compound	space group	case	method	result
monoclinic MgAgAlSe3	Cm	-3% [010] uniaxial strain	HSE	longest center-to-vertex distance in the Mg coordination polyhedron 2.622 Å; average strain perpendicular to the loading direction 0.888 %
monoclinic MgCd2Zn3Te6	Cm	-2.25% (010) biaxial strain	r²SCAN	longest center-to-vertex distance in the Mg coordination polyhedron 2.755 Å; strain perpendicular to the (010) plane 2.003 %
orthorhombic MgNiGaO4	Imma	-0.5% (100) biaxial strain	r²SCAN	longest center-to-vertex distance in the Mg coordination polyhedron 2.026 Å; strain perpendicular to the (100) plane 0.390 %
monoclinic Mg3Sn4GeO8	Pm	under an applied pressure of 4.5 GPa	rev-vdW-DF2	longest center-to-vertex distance in the Mg coordination polyhedron 2.128 Å; relative change in volume ΔV/V0 -8.196 %
monoclinic Mg2Ir2Ga3	C2/m	+1.2% (001) biaxial strain	r²SCAN	longest center-to-vertex distance in the Mg coordination polyhedron 3.372 Å; strain perpendicular to the (001) plane -1.221 %
orthorhombic MgLaLuO4	Aem2	under an applied pressure of 2 GPa	r²SCAN	longest center-to-vertex distance in the Mg coordination polyhedron 2.058 Å; relative change in volume ΔV/V0 -1.391 %
monoclinic Mg2CrTaN4	P2/m	-0.75% [100] uniaxial strain	HSE	longest center-to-vertex distance in the Mg coordination polyhedron 2.219 Å; average strain perpendicular to the loading direction 0.129 %
monoclinic Mg6Te5Se	C2/m	-3.6% [010] uniaxial strain	HSE	longest center-to-vertex distance in the Mg coordination polyhedron 3.063 Å; average strain perpendicular to the loading direction 0.845 %
triclinic ordered MgTe0.25Se0.25S2.5	P-1	under an applied pressure of 3 GPa	r²SCAN	longest center-to-vertex distance in the Mg coordination polyhedron 3.075 Å; relative change in volume ΔV/V0 -5.522 %
Mg3P2	C2/m	-0.8% biaxial strain in the (001) plane	HSE	longest center-to-vertex distance in the Mg coordination polyhedron 3.050 Å; strain perpendicular to the (001) plane 0.430 %
Mg2MoO5	Cmcm	at 10 GPa	r²SCAN	longest center-to-vertex distance in the Mg coordination polyhedron 2.181 Å; relative change in volume ΔV/V0 -6.500 %
orthorhombic MgSiN2	Pna21	at 4 GPa	HSE	longest center-to-vertex distance in the Mg coordination polyhedron 2.101 Å; relative change in volume ΔV/V0 -2.003 %